We ran SevenNet-l3i5 (machine-learned potential) on neptunium in P4/nmm (+2.4% (001) biaxial strain) and found that its lowest zone-centre optic mode frequency (negative when imaginary) is 36.26 cm⁻¹.